Compound  Symmetry  Theory  Result
BaSr₂Y₆O₁₂  P-6  r²SCAN  average Bader charge of Ba 1.54 e; average Bader charge of Sr 1.55 e; average Bader charge of Y 2.19 e; average Bader charge of O -1.48 e
Ca2Cr2O5  Ima2  r2SCAN+U  maximum spin moment within an atomic sphere 2.35 μB; relative energy of the lowest-lying non-altermagnetic spin structure (lowest altermagnet taken as zero) -12 meV per magnetic atom
Cs₄TlI₅  I4  HSE  calculated energy band gap 4.29 eV
orthorhombic SiS2  Ibam  r2SCAN+rVV10  bulk modulus B 17 GPa
In₃AsSe₃  Cm  r2SCAN with spin–orbit coupling  SOC-induced valence-band spin splitting 3 meV; conduction-electron spin splitting 1 meV; conduction-band spin-splitting coefficient α 0.23 eV Å
Cu₅Zn₂Al₂  C2/m  r²SCAN  abs. cross section per particle volume (small sphere in water, 400–700 nm) 16 μm²/μm³; abs. cross section per particle volume (small sphere in water, 700–1350 nm) 4.1 μm²/μm³
SrIn₂NpF₈  Pmmm  r2SCAN+U  spontaneous magnetization 0.16 T
Li₃Ni(PO₄)₂  C2/m  r2SCAN+U  enthalpy of formation -2.28 eV atom⁻¹
Pb₈Fe₃F₂₄  P-1  r2SCAN+U  Fe–F nearest-neighbor distance 1.93 angstrom; Pb–F nearest-neighbor distance 2.33 angstrom
RuSiP₃O₁₁  R-3c  r²SCAN  average Bader charge of Ru 1.76 e; average Bader charge of Si 3.37 e; average Bader charge of P 3.88 e; average Bader charge of O -1.53 e
Mg₃TaIr₄  P4/mmm  r²SCAN  N(E_F) including spin-orbit coupling 0.20 per eV per atom; atomization energy per atom with SOC 5.38 eV atom⁻¹
RbIF₄  C2/c  HSE  calculated energy band gap 4.64 eV